Computed values

Task: estimate the r2SCAN result for La2Ru3Ir (R-3m).
Answer: magnetization M 0.0 Bohr magnetons per atom

Task: estimate the r2SCAN result for MnRh3S4 (P-43m, no. 215).
Answer: magnetization M 0.0 Bohr magnetons per atom

Q: What does r²SCAN+U give for Na10Mn2O9 (P-1, no. 2)?
A: The magnetization M is 0.3 Bohr magnetons per atom.

Q: What does r2SCAN give for KGd2CuMo4O16 (C2/c)?
A: The magnetization M is 0.0 Bohr magnetons per atom.